Mn₂RuZnN (space group P4/mmm), In replacing Zn, site fraction 1/8 by PBEsol => electronic DOS in a window of about ±0.4 eV centered on the Fermi energy 0.702 states/eV per atom, total spin moment per cell 0.000 μ_B, largest atomic spin magnetic moment 2.066 μ_B
Ti₄Co₇Ge₆ (space group Im3̄m) by HSE12s => electronic DOS in a window of about ±0.4 eV centered on the Fermi energy 0.739 states/eV per atom